DFT results

Formula; Symmetry; lab value; Method; Formation energy per atom [eV per atom]
Rb₁₇Gd₅O₁₆ (rubidium gadolinium oxide); Cm; -; r²SCAN; -2.00
CsAg3S2; P63/mmc; -; HSEsol; -0.47
Li2MnO2; Immm; -; r2SCAN+rVV10; -1.98
Tl₃YBr₆ (thallium yttrium bromide); P2₁/c; -; r2SCAN+rVV10; -1.43
K₂CrCl₄ (potassium chromium chloride); P4/mmm; K2CrCl4 (phase not stated): formation enthalpy -303.6 kcal/mol; r2SCAN+U+rVV10; -1.85
half-Heusler LiMgSb; F4̄3m; -; HSE; -0.68
K₂FeAlO₄ (potassium iron aluminum oxide); Pc; -; GGA-PBE; -1.97
Cs₂CdBr₄ (cesium cadmium bromide); P2₁/m; -; r2SCAN+rVV10; -1.64
NiCrS₂ (nickel chromium sulfide); R3m; -; r2SCAN+rVV10; -0.73
Ba₂GeAs₂; P2₁/c; -; r2SCAN+rVV10; -1.11
AuClF; P1̄; -; r2SCAN+rVV10; -0.76
ordered CuGa₀.₅Al₀.₅S₂; P4̄m2; -; r2SCANh; -0.88
MgMnO₂ (magnesium manganese oxide); P4/mmm; -; r2SCAN+U; -2.47
scheelite-type ErCrO₄; -; -; r2SCAN+U; -2.81
NdMn2Ge2; I4/mmm; -; r²SCAN; -0.62
SrBiO3; P21/c; -; HSE; -1.79
WC-type NbN; -; NbN (phase not stated): formation enthalpy -59 kcal/mol (298 K); r²SCAN; -1.33
Gd₄CN₂Se; P2₁/m; -; r²SCAN; -1.49
Fe₄SiO₅(PO₄)F; P2/m; -; r2SCAN+U; -2.20
RbSbAsF7; P1; -; r2SCAN+D3; -2.56
Zr2BBr2; R-3m; -; r2SCAN+rVV10; -1.35
GeBrCl; Pmn2₁; -; rev-vdW-DF2; -0.73
Rb₂AgAsS₄; P1̄; -; r2SCAN+rVV10; -0.77
Tl₂WO₄ (thallium tungsten oxide); P3̄m1; Tl2WO4 (phase not stated): formation enthalpy -1159 kJ/mol (298 K); HSE; -1.60